Simulation summary

| Crystal | Case | Method | Remark | Result |
|---|---|---|---|---|
| *CH3C(CH)O → *CH3CCH + *O on the N/Ti-terminated TiN(100) facet | - | RPBE//rev-vdW-DF2 | - | activation energy from the adsorbed reactant 1.47 eV |
| NO_ads → N_ads + O_ads on the (110) surface of tungsten | - | r2SCAN+rVV10//rev-vdW-DF2 | the same calculation in rev-vdW-DF2 missed its lab check; the saddle has no imaginary mode on a rigid slab; the saddle is mainly another motion than the bond's breaking | activation energy from the adsorbed reactant 0.00 eV |
| CHNH(a) → CH(a) + NH(a) at the Si-terminated Mo3Si(110) surface | - | RPBE//rev-vdW-DF2 | - | activation energy from the adsorbed reactant 0.96 eV |
| reaction Ti(cyclo[CCHCHCHCH])* → Ti* + cyclo[CCHCHCHCH]* on Si-terminated C54-TiSi2(111) precovered with 8.8 Si per nm² | in-plane cell area 1.36 nm² | rev-vdW-DF2 | this method missed its lab check on clean surfaces' barriers; the surface itself rearranges; the saddle is mainly another motion than the bond's breaking | activation energy from the adsorbed reactant 2.89 eV; E_a,rev (from separately adsorbed products) 0.92 eV; coverage-induced shift of the transition-state energy from its clean-surface value, both relative to the gas phase -0.14 eV |
| reaction AlH3(N(CH3)3)* → AlH3* + N(CH3)3* on Al-terminated θ-CuAl2(001) precovered with 15.7 Al per nm² | in-plane cell area 1.46 nm² | rev-vdW-DF2 | this method missed its lab check on clean surfaces' barriers; the barrier may be too high, as the path starts above the reactants' lowest state; only an estimate, as no saddle converged | activation energy from the adsorbed reactant 0.79 eV; transition-state energy relative to the gas-phase reactant -0.31 eV; coverage-induced shift of the transition-state energy from its clean-surface value, both relative to the gas phase 0.62 eV |
| BN(CH3)2* → N(CH3)2* + B* on Mo(111) | - | rev-vdW-DF2 | this method missed its lab check | activation energy from the adsorbed reactant 1.10 eV |
| O3* → O2* + O* on Pt(111) | - | r2SCAN+rVV10//rev-vdW-DF2 | the same calculation in rev-vdW-DF2 missed its lab check; it probably has a faster way to split | activation energy from the adsorbed reactant 0.06 eV; transition-state energy relative to the gas-phase reactant -2.21 eV |
| HCOO* → HCO* + O* on Rh(211) | - | rev-vdW-DF2 | this method missed its lab check | activation energy from the adsorbed reactant 1.43 eV |
| dissociation of adsorbed AlH(N(CH3)3) into adsorbed AlH and adsorbed N(CH3)3 on Ni(111) | - | optB88-vdW//rev-vdW-DF2 | the same calculation in rev-vdW-DF2 missed its lab check; only an estimate, as no saddle converged; further bonds break past the saddle | activation energy from the adsorbed reactant 1.20 eV |
| cyclo[CH(SiH2)CHCHCHCH](ad) → C5H5(ad) + SiH2(ad) reaction on the Si termination of TiSi(210) (unit cell with b < c < a) | - | optB88-vdW//rev-vdW-DF2 | the same calculation in rev-vdW-DF2 missed its lab check; the saddle is mainly another motion than the bond's breaking | activation energy from the adsorbed reactant 0.47 eV |
| the reaction SiHCl3* → SiCl3* + H* on Si-terminated HfSi(210) (axes b < c < a) | - | optB88-vdW//rev-vdW-DF2 | the same calculation in rev-vdW-DF2 missed its lab check; it probably has a faster way to split | activation energy from the adsorbed reactant 0.01 eV; transition-state energy relative to the gas-phase reactant -1.67 eV |
| *SiHI3 → *SiI3 + *H on NbSi2(10-12) (Si-terminated) | - | RPBE//rev-vdW-DF2 | an adsorbate has partly split; the path may rise further; only an estimate, as no saddle converged | activation energy from the adsorbed reactant 0.23 eV |
| surface decomposition of SiHF* to SiH* + F* on the Si termination of tetragonal-phase MoSi2(112) | - | rev-vdW-DF2 | this method missed its lab check; the surface itself rearranges | activation energy from the adsorbed reactant 0.52 eV |
| the reaction CHNH* → CH* + NH* on Al/Sc-terminated Al3Sc(111) | - | optB88-vdW//rev-vdW-DF2 | the same calculation in rev-vdW-DF2 missed its lab check | activation energy from the adsorbed reactant 0.68 eV |
| reaction cyclo[C(C(C)(CH2))CCC(CH2)CHCH]* → cyclo[C(CH2)CCCCHCH]* + CH2CC* on Ru(10-15) | - | optB88-vdW//rev-vdW-DF2 | the same calculation in rev-vdW-DF2 missed its lab check | activation energy from the adsorbed reactant 1.43 eV |
| Al(CH3)Br(a) → AlBr(a) + CH3(a) at the Al-terminated Al3Ta(110) surface | - | r2SCAN+rVV10//rev-vdW-DF2 | the same calculation in rev-vdW-DF2 missed its lab check; the saddle has no imaginary mode on a rigid slab; the top lies below the separated reactants or products | activation energy from the adsorbed reactant 0.78 eV |
| the reaction SiICH2CHCH2* → SiCH2CHCH2* + I* on Si-terminated NiSi2(111) | - | r2SCAN+rVV10//rev-vdW-DF2 | the same calculation in rev-vdW-DF2 missed its lab check | activation energy from the adsorbed reactant 0.24 eV |
| surface decomposition of SiBr3I* to SiBr3* + I* on the Si termination of tetragonal-phase WSi2(112) | - | RPBE//rev-vdW-DF2 | an adsorbate has partly split; the reactant is unbound in this method, so this means little | activation energy from the adsorbed reactant 0.30 eV |
| Cl loss from adsorbed Mo(NH2)Cl3 to give Mo(NH2)Cl2* and Cl* on β-Mo2N(001) with Mo/N termination | - | optB88-vdW//rev-vdW-DF2 | the same calculation in rev-vdW-DF2 missed its lab check | activation energy from the adsorbed reactant 0.44 eV |
| reaction Al(C2H5)3* → Al(C2H5)2* + C2H5* on Al/Ni-terminated NiAl(110) precovered with 6.4 Cl per nm² | in-plane cell area 0.94 nm² | rev-vdW-DF2 | this method missed its lab check on clean surfaces' barriers; the layer rearranges into a higher form than its reference, and a lower one may exist; it may split as it lands; the search may have missed a lower arrangement of the layer | activation energy from the adsorbed reactant 0.12 eV |
| reaction CNH2* → NH2* + C* on Ni/Si-terminated NiSi(010) (axes b < a < c) | - | r2SCAN+rVV10//rev-vdW-DF2 | the same calculation in rev-vdW-DF2 missed its lab check | activation energy from the adsorbed reactant 0.92 eV |
| *Al(CH3)Cl2 → *Al(CH3)Cl + *Cl on the Al/Co-terminated CoAl(110) facet | - | optB88-vdW//rev-vdW-DF2 | the same calculation in rev-vdW-DF2 missed its lab check; the saddle is mainly another motion than the bond's breaking | activation energy from the adsorbed reactant 0.02 eV; transition-state energy relative to the gas-phase reactant -1.75 eV |
| decomposition of surface-bound BH2OC(CH3)(CHC(CH3)(O)) to adsorbed acetylacetonate and adsorbed BH2 on cobalt (0001) | acac: acetylacetonate | RPBE//rev-vdW-DF2 | the reactant is unbound in this method, so this means little | activation energy from the adsorbed reactant 0.76 eV |
| Al(C2H5)_ads → Al_ads + C2H5_ads on Al/Rh-terminated RhAl(110) | - | RPBE//rev-vdW-DF2 | - | activation energy from the adsorbed reactant 1.83 eV |